Task: estimate the r2SCAN+rVV10 result for an unsupported (112) nanosheet comprising 7 cationic layers of t-Hf0.5Zr0.5O2 (P42/nmc) (hkl relative to a 3.6 Å × 3.6 Å × 5.2 Å cell, alternating Hf and Zr cation planes, unpassivated) (remark: not checked against measurements).
Answer: energy of the uncleaved crystal above the bulk monoclinic phase (space group P21/c) 94.9 meV per cation

Task: estimate the PBEsol on r2SCAN+rVV10 geometries result for a free-standing rhombohedral (R3) HfO2(111) slab with 5 cation layers (indexed on a 5.1 × 5.1 × 5.1 Å cell, in-plane lattice relaxed, with areas as cut, bare, faces named by its polarization as cut) (remark: not checked against measurements).
Answer: energy of the uncleaved crystal above the bulk monoclinic phase (space group P21/c) 192.5 meV per cation